{"formula": "Ba4NaCuO6", "sg": "C2/m", "xc": "PBEsol", "incompressibility [GPa]": 77}